Simulation summary

| Compound | Case | Functional | Remark | Result |
|---|---|---|---|---|
| α-cristobalite SiO2(101) with 4.9 single silanols per nm² | C atom (in C4H10Al; bonded to 3 H and C; 1.5 Å above the adsorbate-free surface's top heavy atom) of the adsorbed product of the step O-H* + AlEt3 → O-AlEt2* + C2H6, coverage 0.61 per nm² | r²SCAN+rVV10 | the product may have lower forms | C-H bond distance 1.09 Å; r(C-C) 1.54 Å |
| Ru(0001)-p(2×2)-O (θ = 1/4, hcp sites) | C atom (bonded to 3 H and N; one of 8 alike) of intact adsorbed Ti(NMe2)4, surface coverage 0.99 nm⁻² | r²SCAN+rVV10 | - | C-H bond distance 1.10 Å; C-N bond distance 1.44 Å; perpendicular height above the outermost heavy atom of the adsorbate-free substrate 1.9 Å |
| fluorinated m-HfO2(-111) slab with 18.3 F atoms per nm² of surface | C atom (in C2H6, which has no bond to the surface; bonded to 3 H and C; one of 2 alike) of reacted AlMe3 (split into CH3Al (on F) and C2H6 (with no bond to the surface)), surface coverage 0.76 nm⁻² | r²SCAN+rVV10 | the surface is metastable, as it has a lower form; other products may be lower | C-H bond distance 1.09 Å; r(C-C) 1.52 Å; perpendicular height above the outermost heavy atom of the adsorbate-free substrate 1.8 Å |